First-principles data

Compound, Symmetry, System, Theory, Average outward displacement of the defect's nearest neighbors [Å], Largest host-atom relaxation distance [Å]
Sc3CoAg2, Cmmm, "neutral V_Sc defect (14-fold site), 36 atoms per supercell", r2SCAN, -0.217, 2.706
RbAuF6, R-3, "neutral V_F defect, 24 atoms per supercell", HSE06, -0.029, 0.314
InGa2P3, P-4m2, "neutral V_Ga defect (site 1 of 2), 24 atoms per supercell", r2SCAN, -0.023, 0.093
Ti5P3, P63/mcm, "neutral Ti vacancy (8-fold site), 32-atom cell", r2SCAN, -0.031, 0.125
W4Mo3CrC8, Amm2, "neutral Mo vacancy (site 3 of 3), 32-atom cell", r2SCAN, 0.100, 0.109
HfNb3V2N6, P3m1, "neutral Vac_N defect (site 1 of 6), 48 atoms per supercell", r2SCAN, 0.010, 0.135
HgAl2SeTe3, P1, "neutral V_Te defect (site 1 of 3), 35 atoms per supercell", HSE06, -0.388, 1.664
CoCuAl3, R3m, "neutral V_Co defect, 35 atoms per supercell", PBEsol, 0.027, 0.239